PBEsol on HSE06 bands + SOC run on ordered Mg0.75Hg0.25S [P-43m] finished: electron mobility (directional average, 300 K) = 192.9 cm²/Vs, μ_n (∥ stress, 300 K) = 192.9 cm²/Vs, average electron mobility perpendicular to the stress at 300 K = 192.9 cm²/Vs
PBEsol on HSE06 bands + SOC run on scandium oxysulfide [P-3m1], -1.5% isotropic strain within the (0001) plane finished: electron mobility (directional average, 300 K) = 66.08 cm²/Vs, μ_n (∥ strain plane, avg., 300 K) = 73.51 cm²/Vs, μ_e,⊥(300 K) along the strain-plane normal = 51.20 cm²/Vs, μ_h (300 K, directional average) = 29.20 cm²/Vs, 300 K average hole mobility in the plane of the applied strain = 42.77 cm²/Vs, hole mobility perpendicular to the strained plane at 300 K = 2.054 cm²/Vs